DFT-r2SCAN run on Cd2Hg2SSe3 (space group P3m1) (remark: without LO-TO splitting) finished: highest phonon wavenumber at q = 0 (without LO–TO splitting) = 264 cm-1
DFT-r2SCAN run on lanthanum rhodium palladium germanide (La2Rh2PdGe3) (space group Amm2) finished: formation energy from the elements = -1.02 eV/atom
WC run on FePd4Au (space group Pmmm), spins up-up-down-down finished: magnetization M = 0.00 μ_B/atom
RS-DDH run on strontium tin oxide (SrSnO3) (space group Imma) finished: onset energy of strong light absorption (abs. coeff. 10/μm) = 5.003 eV, spectral reflectance at 589 nm = 9.379 %, n at 589 nm = 1.883, optical constant k at λ = 589 nm = 0.000, n at 193 nm = 2.063, optical constant k at λ = 193 nm = 0.272
DFT (LDA) run on strontium sulfide (SrS3) (space group Aea2) finished: electron effective mass m* = 0.62 m_0
r²SCAN+D3(BJ) run on HfGeSeTe3 (space group Cmc21), at 6 GPa finished: unit-cell parameter a = 3.832 Å, b = 15.08 Å, lattice parameter c = 10.30 Å, density ρ = 7.955 g/cm^3, average nearest-neighbour interatomic distance = 2.631 Å, d_min(Hf–first shell) = 2.725 Å
PET-OMat-S (machine-learned potential) run on Ti-Ni-Cd-Ga compound Ti2Ni4CdGa (space group P4/mmm) finished: bulk modulus B_0 = 142 GPa
DFT-r2SCAN run on VSnTeS2Se (space group Cm), on the lattice of NbSnTeS2Se finished: DOS within ~0.4 eV of E_F = 0.461 states/eV per atom, spin polarization ratio near the Fermi energy = 42.24 %, highest spin magnetic moment among all atomic sites = 1.409 μB